{"compound": "Si2CO2", "space_group": "I4_1/amd", "method": "r2SCAN+rVV10", "net moment [μB/atom]": 0.00}
{"compound": "PtCo4", "space_group": "I4/m", "method": "r2SCAN", "net moment [μB/atom]": 1.61}
{"compound": "NbHgSe3", "space_group": "P4/nmm", "method": "r2SCAN+rVV10", "net moment [μB/atom]": 0.00}
{"compound": "Ge4Se3S", "space_group": "P-1", "method": "r2SCAN+rVV10", "net moment [μB/atom]": 0.00}
{"compound": "Zn2Co4MoHf", "space_group": "P4/mmm", "method": "r2SCAN", "net moment [μB/atom]": 0.00}
{"compound": "Sr3SnOS4", "space_group": "Cm", "method": "r2SCAN", "net moment [μB/atom]": 0.00}
{"compound": "CdCu2GeTe4", "space_group": "I-42m", "method": "r2SCAN+rVV10", "net moment [μB/atom]": 0.00}
{"compound": "MnY4N5", "space_group": "P-1", "method": "r2SCAN", "net moment [μB/atom]": 0.00}